Computed values

With DFT-r2SCAN, we obtain for a Zn atom (bonded to 5 O; 3.82 Å from the defect) at interstitial H (charge +1; as a hydroxyl; nearest metals Zn at 2.4 Å, Ga at 2.6 Å, Ga at 2.6 Å, In at 3.1 Å and Zn at 3.2 Å) in amorphous InGaZnO4 of low density (5.53 g/cm³) (remark: not checked against measurements; a learned potential made the glass; without the cell's charged background, about 0.2 eV higher per unit of positive charge; with the core hole its sign may differ) an initial-state Zn 1s binding-energy shift (relative to its element's mean in the defect-free film) of -0.40 eV and an initial-state Zn 1s binding-energy shift (relative to the same atom without the defect) of 0.06 eV.
With DFT-HSE06, we obtain for a complex of Al incorporated on the Zr sublattice and an O vacancy in ordered Hf$_{0.5}$Zr$_{0.5}$O$_2$ (Pc, monoclinic) (an ordered alloy, in its lowest form at each charge) (remark: the supercell may bias an open shell's anisotropy; not checked against measurements) a lowest principal value of the elastic dipole (positive if it expands the crystal) (charge 0) of -17.3 eV, a middle principal value of the elastic dipole (positive if it expands the crystal) (charge 0) of -10.7 eV and a highest principal value of the elastic dipole (positive if it expands the crystal) (charge 0) of -1.4 eV.
Calculations on the gas-phase dissociative ionization e⁻ + TiF2(NH3) → TiF2⁺ + NH3 + 2 e⁻ with r2SCAN-D4//ωB97X-D3(BJ) (remark: not checked against measurements) yield a thermochemical threshold energy at 0 K of 9.05 eV.
Calculations on hydrogen interstitial close to the amorphous HfO$_2$/amorphous Al$_2$O$_3$ interface (1.4 Å into the amorphous Al2O3 from interface 2, bonded to 1 O at charge +1, bonded to 2 Hf at charge -1, Fermi level at the VBM of amorphous HfO2, against H2 molecules) with DFT-HSE06 (remark: one site in one model; the H stays a proton, with its electrons on the stack's own atoms; not checked against measurements) yield a formation energy (charge 0) of 1.83 eV.
Calculations on Ta incorporated on the Si sublattice in 4H-SiC (4H polytype, quasi-cubic (k) Si site, charge +1, no free-carrier scattering, 1e20 defects/cm³) with r2SCAN + T-matrix and Boltzmann transport (remark: this method missed its lab check on dopants that give free carriers; the defect's scattering is probably a little low) yield a mean phonon-defect scattering rate (2 THz) of 4.2 ns⁻¹, a mean phonon-defect scattering rate (3 THz) of 91 ns⁻¹, a mean phonon-defect scattering rate (4 THz) of 720 ns⁻¹, a mean phonon-defect scattering rate (6 THz) of 110 ns⁻¹, a mean phonon-defect scattering rate (8 THz) of 79 ns⁻¹ and a mean phonon-defect scattering rate (12 THz) of 76 ns⁻¹.
Calculations on the exchange reaction MoO$_2$Br$_2$(g) + AlH$_3$(g) → MoH(O)$_2$Br(g) + AlH$_2$Br(g) with CCSD(T)//ωB97X-D3(BJ) (remark: not checked against measurements; the saddle lies below the separated products; its basis overbinds saddles with such heavy atoms, so the barrier is probably too low) yield an activation enthalpy at 298 K (from separated reactants, singlet path) of -65.4 kJ/mol.
Calculations on an ordered monolayer of the sulfonic acid C12H26O3S (R-SO3H → RSO3* + H*, R = dodecyl, H* on a surface anion) on bare monoclinic WO3(001) (1.84 molecules per nm², 1 per cell) with rev-vdW-DF2 (remark: not checked against measurements; protons moved, so the layer isn't quite the equation's product) yield a reaction energy per molecule (from the uncoated surface and the gas, negative if favourable) of -2.10 eV and a reaction energy per area (from the uncoated surface and the gas, negative if favourable) of -3.9 eV/nm².
Calculations on SiH$_3$Br* → SiH$_3$* + Br* on the Si-terminated TaSi$_2$(10$\bar{1}$2) surface with harmonic transition-state theory on rev-vdW-DF2 (remark: this method missed its lab check on barriers; it probably has a faster way to split) yield a log10 of the forward rate constant in s⁻¹ (200 °C) of 9.0, a log10 of the forward rate constant in s⁻¹ (300 °C) of 9.5, a log10 of the forward rate constant in s⁻¹ (400 °C) of 9.9, a log10 of the backward rate constant in s⁻¹ (300 °C, per site at unit coverages) of -0.2 and a log10 of the reaction probability per collision from the gas (300 °C) of -2.9.
Calculations on the reaction O-H* + AlMe2Cl → O-AlMeCl* + CH4 (first ligand exchange) on hydroxylated monoclinic ZrO2(-111), with 4.5 bridging OH per nm² (1.33 nm² cell) with transition-state theory on r2SCAN+rVV10 (remark: this method missed its lab check on barriers; a lower path may exist) yield a log10 of the rate constant of crossing the barrier in s⁻¹ (from the adsorbed state, 100 °C) of 6.0, a log10 of the rate constant of crossing the barrier in s⁻¹ (from the adsorbed state, 200 °C) of 7.5, a log10 of the rate constant of crossing the barrier in s⁻¹ (from the adsorbed state, 300 °C) of 8.5 and a log10 of the rate constant of crossing the barrier in s⁻¹ (from the adsorbed state, 400 °C) of 9.2.
Calculations on one HCl molecule in H-containing amorphous SiOCN (11 at.% H, simulated as Si$_{40}$O$_{40}$N$_{18}$C$_{10}$H$_{14}$) (at one cell's lowest site, centred 3.17 Å from the nearest atom of the undisturbed glass, closest contact H to N 1.87 Å) with PBE0-D3(BJ) on r2SCAN+rVV10 geometries (remark: not checked against measurements; the glass is a bond-switching model; for the intact gas, which may also react with the glass) yield a solution energy (from the free gas, negative if bound) of -0.59 eV.
Calculations on an In atom (bonded to 4 O; to 5 O without the defect; 1.87 Å from the defect) at an O vacancy (charge 0; the missing O was bonded to 4 In; nearest metals In at 1.7 Å, In at 1.9 Å, In at 2.1 Å, In at 2.6 Å and Zn at 3.2 Å) in amorphous 5:1:3 indium-gallium-zinc oxide with DFT-r2SCAN (remark: such values missed their lab check, which had only other elements; a learned potential made the glass; it may ionize in a larger cell) yield a quadrupole coupling C_Q of ¹¹⁵In of 330 MHz and a field-gradient asymmetry η of 0.12.
Calculations on the band of the torsion of CH3 bonded to Si (mixed with the motion of the slab's own bonds; 2 modes per cell) at the reacting site after the step O-H* + SiMe3(NMe2) → O-SiMe3* + HNMe2 on hydroxylated MgO(111), with 13.1 bridging OH per nm² (0.9 nm² cell) with DFT-PBEsol (remark: such values missed their lab check in r2SCAN+rVV10; the product may have lower forms; less sure, as it couples to atoms that were held) yield a harmonic wavenumber (intensity-weighted mean) of 295 cm-1.
Calculations on SiBr$_2$Cl$_2$_ad → SiBr$_2$Cl_ad + Cl_ad on TiSi$_2$(021) (C49 phase, Si termination, axes b > c > a) with rev-vdW-DF2 (remark: this method missed its lab check) yield an activation barrier from the adsorbed reactant of 0.51 eV and an energy of the transition state relative to the gas-phase reactant of 0.10 eV.
With PBEsol + transition-state theory with r2SCAN vibrations, we obtain for Si surface vacancy on Pt$_2$Si(001) (I4/mmm, Si-terminated) (ideal cut, lowest-energy termination) (remark: the same calculation in r2SCAN missed its lab check on pure metals' adatoms; this ideal face wouldn't be stable in equilibrium) a log10 of the defect's own diffusion coefficient in cm²/s at 300 °C of -13.4.
Calculations on the reaction Si-C + H2S → Si-SH + H-C of one molecule with one Si-C bond in hydrogenated amorphous SiCN with 39 atomic percent hydrogen (simulated as Si$_{36}$N$_{22}$C$_{28}$H$_{54}$) (at one 1.92 Å bond picked for a low transition state, with the attacked Si bonded to 2 N and 2 C, and the leaving C to 1 H and 3 Si at angles of 93°, 102° and 146° to the bond) with r2SCAN+rVV10 (remark: the glass is a bond-switching model; a higher saddle may lie on the way) yield a zero-point correction to the transition-state energy (relative to the free gas and the empty glass) of 0.03 eV.
Calculations on the reaction H* + H* → H2(g) (recombinative desorption) at the two atoms of the upper terrace's last dimer (Ge-H and Ge-H) on otherwise clean silicon (001) surface with (2×1) terraces separated by rebonded SB steps (4.73 nm² cell) with rev-vdW-DF2//r2SCAN+rVV10 (remark: r2SCAN+rVV10 missed its lab check on barriers; a structure isn't fully relaxed; the steps were kept buckled, though a level form with spins is lower in some methods) yield a reverse barrier (from the adsorbed products) of 0.79 eV.